Computed values

According to r²SCAN+rVV10, a-Ga14Ge27Si13Te46 (at.%) (remark: a learned potential made the glass) has a density of 5.04 g/cm³. At the r²SCAN+rVV10 level, a-Ge36Sb28Se36 (at.%) (remark: a learned potential made the glass) shows a density of 5.255 g/cm³, a Young's modulus of 34.233 GPa, a mean coordination of 3.050, a mean bond length of 2.588 Å and a formation energy of -0.039 eV/atom. At the r²SCAN+rVV10 level, a-Al25Hf12.5O62.5 (at.%) (remark: a learned potential made the glass) shows a density of 5.72 g/cm³. At the r²SCAN+rVV10 level, a-(SiO2)0.83(ZrO2)0.17 (remark: a learned potential made the glass) shows a density of 2.662 g/cm³, a Young's modulus of 70.450 GPa, a mean coordination of the cations of 4.233, a mean bond length of 1.710 Å and a formation energy of -3.054 eV/atom. At the r²SCAN+rVV10 level, a-(HfO2)0.624(Sc2O3)0.153(Ta2O5)0.121(MgO)0.102 (remark: a learned potential made the glass) shows a density of 7.699 g/cm³, a Young's modulus of 130.022 GPa, a mean coordination of the cations of 6.144, a mean bond length of 2.083 Å and a formation energy of -3.551 eV/atom. At the r²SCAN+rVV10 level, a-(SnO2)0.538(Ga2O3)0.17(ZnO)0.187(HfO2)0.105 (remark: a learned potential made the glass) shows a density of 6.423 g/cm³, a Young's modulus of 120.842 GPa, a mean coordination of the cations of 5.329, a mean bond length of 2.018 Å and a formation energy of -1.982 eV/atom. According to DFT (r2SCAN), amorphous Ni66B15P11Si8 (remark: a learned potential made the glass) has a density of 7.466 g/cm³, a mean coordination of 11.127, a mean bond length of 2.386 Å and a formation energy of -0.301 eV/atom. At the DFT (r2SCAN) level, Fe56Co20Zr13B11 metallic glass (at.%) (remark: a learned potential made the glass) shows a density of 7.51 g/cm³. According to r²SCAN+rVV10, a-(ZnO)0.4(SnO2)0.39(MgO)0.21 (remark: a learned potential made the glass) has a density of 5.726 g/cm³, a Young's modulus of 126.111 GPa, a mean coordination of the cations of 5.161, a mean bond length of 2.047 Å and a formation energy of -1.910 eV/atom. At the DFT (r2SCAN) level, amorphous Mg70Cu28.5Au1.5 (remark: a learned potential made the glass) shows a density of 3.41 g/cm³. At the r²SCAN+rVV10 level, a-(TiO2)0.92(HfO2)0.08 (remark: a learned potential made the glass) shows a density of 4.39 g/cm³. At the r²SCAN+rVV10 level, a-(SiO2)0.714(B2O3)0.19(ZrO2)0.095 (remark: a learned potential made the glass) shows a density of 2.32 g/cm³.